Simulation summary

BaAu2Ga (space group Pmmn, #59) was studied in r2SCAN, where its N(EF) including spin-orbit coupling equals 0.46 per eV per atom.

Pt7Cu2 (space group P-31m, #162) was studied in r2SCAN, where its N(EF) including spin-orbit coupling equals 0.91 per eV per atom and its atomisation energy per atom including spin-orbit effects equals 4.96 eV/atom.

ordered IrSn0.75Si0.25 (space group Pm, #6) was studied in r2SCAN, where its N(EF) including spin-orbit coupling equals 0.39 per eV per atom.

Fe2PdPt3 (space group Fddd, #70) was studied in r2SCAN, where its N(EF) including spin-orbit coupling equals 0.57 per eV per atom.

AuSn3 (space group I4/mmm, #139) was studied in r2SCAN, where its N(EF) including spin-orbit coupling equals 0.35 per eV per atom.

Within r2SCAN+rVV10, CaLa2HfAs4 (space group P2/m, #10) is found to have a N(EF) including spin-orbit coupling of 0.12 per eV per atom.

Within r2SCAN, Pd8AgSb2 (space group Immm, #71) is found to have a N(EF) including spin-orbit coupling of 0.31 per eV per atom.

Mg3Zn8Sn (space group P3m1, #156) was studied in r2SCAN, where its N(EF) including spin-orbit coupling equals 0.24 per eV per atom.

Within r2SCAN, LaMg3Sn2 (space group C2/m, #12) is found to have a N(EF) including spin-orbit coupling of 0.46 per eV per atom.

Within r2SCAN, Np2AsN2 (space group P-3m1, #164) is found to have a N(EF) including spin-orbit coupling of 0.52 per eV per atom.

Within r2SCAN, Ta4MnPt5 (space group P4/mmm, #123) is found to have a N(EF) including spin-orbit coupling of 0.37 per eV per atom and an atomisation energy per atom including spin-orbit effects of 6.60 eV/atom.

Within r2SCAN, Ti3SnC2 MAX phase (space group P63/mmc) is found to have a N(EF) including spin-orbit coupling of 0.33 per eV per atom.